{"formula": "monoclinic LaCu2Sn2", "sg": "P21/m", "case": "tin-119 Mössbauer spectra", "xc": "r2SCAN", "site-averaged isomer shift δIS (CaSnO3 or SnO2 reference) [mm/s]": 1.82}
{"formula": "Ce2O2BrCl", "sg": "P4mm", "xc": "r2SCAN+U", "net magnetization [μB per atom]": 0.33}
{"formula": "trigonal Ba6N3H2I", "sg": "P-3m1", "xc": "r2SCAN+SOC", "spin splitting ΔEVB [meV]": 0.00, "linear-in-k valence-band spin-splitting parameter [eV Å]": 0.00, "magnitude of the conduction-band spin splitting [meV]": 0.00, "linear spin-splitting coefficient of the conduction band [eV Å]": 0.00}
{"formula": "BaHgF6", "sg": "R-3m", "xc": "r2SCAN", "density-of-states mass of conduction electrons [m0]": 14, "conduction-band effective DOS at 300 K [cm^-3]": 1.4e+21, "energy difference from the first conduction band to the next with the same spin [eV]": 0.00, "mh [m0]": 4.7, "hole density-of-states effective mass [m0]": 18, "effective density of states in the valence band at 300 K [cm^-3]": 2e+21}
{"formula": "trigonal Nb2VTe4Se2", "sg": "P3m1", "xc": "r2SCAN+rVV10", "n(Nb 4d) per atom summed over filled states": 4.3, "Nb 4d-band center vs. EF (occupied states) [eV]": -2.26, "n(V 3d) per atom summed over filled states": 3.7, "V 3d-band center vs. EF (occupied states) [eV]": -1.92, "n(Te 5s) per atom summed over filled states": 1.8, "Te 5s-band center vs. EF (occupied states) [eV]": -11.07}
{"formula": "orthorhombic HfIr6Ga5", "sg": "Immm", "xc": "r2SCAN", "D(EF) with spin-orbit interaction [per eV per atom]": 0.26}
{"formula": "monoclinic TlPbMnCl5", "sg": "C2/c", "xc": "r2SCAN+U+rVV10", "E_above_hull [meV per atom]": 96, "density ρ [g/cm³]": 4.32, "SOC-corrected formation energy [eV atom⁻¹]": -1.288}
{"formula": "cubic YCuAgAl", "sg": "F-43m", "xc": "r2SCAN", "Re(ε) at 633 nm": 2.3, "Im(ε) at 633 nm": 16}
{"formula": "orthorhombic BaMg2Ag", "sg": "Cmcm", "xc": "r2SCAN", "dNN(Mg–Ag) [angstrom]": 2.92, "dNN(Ba–Ag) [angstrom]": 3.29}
{"formula": "Sr2AgTcO6", "sg": "P21/c", "xc": "r2SCAN", "effective mass of electrons [m0]": 1.60}
{"formula": "tetragonal Ba2NiPtN", "sg": "P4/mmm", "xc": "r2SCAN", "formation energy [eV atom⁻¹]": -0.64}
{"formula": "CsTmO2", "sg": "R-3m", "xc": "r2SCAN", "density-of-states mass of conduction electrons [m0]": 1.2, "conduction-band effective DOS at 300 K [cm^-3]": 3.3e+19, "energy distance from the lowest conduction band to the next [eV]": 2.77, "mh [m0]": 1.9, "hole density-of-states effective mass [m0]": 2.5, "effective density of states in the valence band at 300 K [cm^-3]": 9.9e+19}
{"formula": "trigonal MgZr2Pd3", "sg": "P-3m1", "xc": "r2SCAN", "density ρ [g/cm³]": 8.19}
{"formula": "triclinic Na2CdPdCl6", "sg": "P1", "xc": "r2SCAN+rVV10 shifted to the HSE06 gap", "E_onset (direct absorption, α = 1/μm) [eV]": 2.81, "calculated optical absorption onset relative to Eg [eV]": 0.14, "E_onset (direct absorption, α = 10/μm) [eV]": 2.88, "direct contribution to the absorption coefficient at 589 nm [per μm]": 0.00, "η_max of an ideal 0.5 μm thick solar cell (direct transitions only) [%]": 5.5}
{"formula": "orthorhombic YbAuIn2", "sg": "Cmcm", "xc": "r2SCAN", "absorption cross section per unit volume of a small sphere in water from 400 to 700 nm [μm²/μm³]": 12, "absorption cross section per unit volume of a small sphere in water from 700 to 1350 nm [μm²/μm³]": 5.0}
{"formula": "orthorhombic La2Cu2O5", "sg": "Pbam", "xc": "r2SCAN", "energy separation to the next valence band of the same spin [eV]": 0.00}
{"formula": "tetragonal NaNpW2O8", "sg": "I-4", "xc": "r2SCAN", "formation energy [eV atom⁻¹]": -2.67}
{"formula": "tetragonal Pb2MnReO6", "sg": "I4mm", "xc": "r2SCAN+U", "n(Re 5d) per atom summed over filled states": 4.1, "DOS-weighted average of E − E_VBM over occupied Re 5d states [eV]": -6.05, "n(O 2p) per atom summed over filled states": 4.9, "DOS-weighted average of E − E_VBM over occupied O 2p states [eV]": -4.69}
{"formula": "orthorhombic La4Pd3Ge", "sg": "Pmm2", "xc": "r2SCAN", "shear elastic modulus [GPa]": 18.6, "elastic modulus (E) [GPa]": 51.2, "Poisson's coefficient ν": 0.38, "density ρ [g/cm³]": 7.51, "bulk modulus of elasticity [GPa]": 68.3, "universal elastic anisotropy index": 0.55}
{"formula": "monoclinic NaSr2AlAs3", "sg": "C2/m", "xc": "r2SCAN+rVV10", "E_above_hull [meV per atom]": 0.0, "cohesion energy [eV atom⁻¹]": 3.64, "density ρ [g/cm³]": 4.16}
{"formula": "monoclinic LaCuH4", "sg": "P21/m", "xc": "r2SCAN", "plasma energy ħω_p [eV]": 1.07, "rms electron group velocity at EF [×10⁵ m/s]": 3.25, "product of resistivity and mean free path [×10⁻¹⁶ Ω m²]": 148, "minimum plasma frequency [eV]": 0.72, "plasma frequency along the direction where it is highest [eV]": 1.29, "product of resistivity and electron mean free path along the most favourable axis [×10⁻¹⁶ Ω m²]": 108}
{"formula": "orthorhombic Nb12RhPt3", "sg": "Pmmm", "xc": "r2SCAN", "formation energy [eV atom⁻¹]": -0.42}
{"formula": "CuP4S3I", "sg": "Cmce", "xc": "r2SCAN+rVV10", "calculated Eg^dir [eV]": 1.70, "calculated E_gap with SO coupling [eV]": 1.65}
{"formula": "rhombohedral SrMg2In4Al", "sg": "R-3m", "xc": "r2SCAN", "n(In 5s) per atom summed over filled states": 1.4, "In 5s-band center vs. EF (occupied states) [eV]": -5.15, "n(In 5p) per atom summed over filled states": 2.5, "In 5p-band center vs. EF (occupied states) [eV]": -2.70, "n(Al 3p) per atom summed over filled states": 2.0, "Al 3p-band center vs. EF (occupied states) [eV]": -4.24}